Simulation summary

The initial uptake of MoO2Cl2 with no inhibitor on Ge(100)-(2×1), with one H on each dimer atom versus amorphous HfO2 with 6.7 OH per nm² (precursor at 10 Pa) was studied in transition-state theory on HSE06-D3(BJ)//r2SCAN+rVV10 (no better than guessing on published processes) (remark: r2SCAN+rVV10 missed its lab check on sticking probabilities; first steps on ideal surfaces, not a film's selectivity; one patch of a glass that a learned potential made; this approach missed its lab check on selectivity), where its log10 relative uptake rate (H-terminated Ge vs. HfO₂, 550 °C) equals -6.3.
The reaction MoCl5 → MoCl4* + Cl* at a full inhibitor layer of (3-aminopropyl)triethoxysilane (bound by APTES → SiC7H18NO2* + C2H5O*; 1.3 per nm²), less one molecule per cell, on clean (110) surface of tungsten (cell footprint 1.48 nm², gas pressure set to 10 Pa) was studied in transition-state theory on rev-vdW-DF2//r2SCAN+rVV10 (remark: not checked against measurements; its electronic state is in doubt; with estimated vibrations), where its lg(k/s⁻¹) for the reaction starting from the adsorbed state, 400 °C equals 12.1.